| Crystal | Symmetry | Theory | Remark | E_form [eV/atom] |
|---|---|---|---|---|
| Hf₃In₃Ti₂ | Immm, No. 71 | r2SCAN+SOC | doubtful: it includes the strain energy of another functional's geometry | -0.2 |
| HfMoSn2Se8 | C2/m | mBEEF | doubtful: it includes the strain energy of another functional's geometry | -0.5 |